When a bilayer of WSSe (S-W-Se from the bottom) on WSSe (Se-W-S from the bottom) sliding from AbA BcB to AbA CaC stacking (layers pressed together at 8 GPa, registry given from bottom to top, anions as capital letters) is calculated with optB86b-vdW (remark: not checked against measurements; sensitive to the choice of valence shells), the energy of a shear domain wall (Frenkel-Kontorova model) is 1.882 eV/nm, the energy of a tensile domain wall (Frenkel-Kontorova model) is 2.963 eV/nm and the width of a tensile domain wall (Frenkel-Kontorova model) is 3.35 nm.